DFT results

| formula | symmetry | case | functional | remark | quadrupolar coupling constant of ⁹¹Zr [MHz] |
|---|---|---|---|---|---|
| monoclinic zirconia | - | Ta at the Zr position neighboring a vacant O site, charge 0, spin 1/2, on the O site with 4 Zr at a mean 2.21 Å, about C1 symmetry, nucleus: Zr with 6 O at 2.08 to 2.22 Å, 3.34 Å from the atom with the most spin | PBEsol on HSE06 geometries | not checked against measurements | -42.0 |
| HfZrO4 | Pc | F on O's site next to Sc on Hf's site, polar orthorhombic phase, Hf and Zr in alternate (001) planes, charge -1, spin 1/2, on the O site with 2 Hf and 1 Zr at a mean 2.11 Å, about C1 symmetry, nucleus: Zr with 6 O at 2.08 to 2.27 Å and 1 F at 2.34 Å, with the most spin | r2SCAN on HSE06 geometries | not checked against measurements; the sign means little, as η is near 1 | -39.8 |